crystal & symmetry & case & theory & result \\
\hline
3R-CuAlO2 & - & - & SevenNet-0 (machine-learned potential) & G_VRH 70.27 GPa; modulus of elasticity (Hill average) 184.4 GPa; single-crystal elastic constant C11 252.0 GPa; single-crystal elastic constant C12 73.59 GPa; single-crystal elastic constant C13 90.39 GPa; single-crystal elastic constant C33 556.1 GPa \\
PbMgFeH6 & F-43m, #216 & at 4 GPa & revPBE & V/N 9 Å³ per atom \\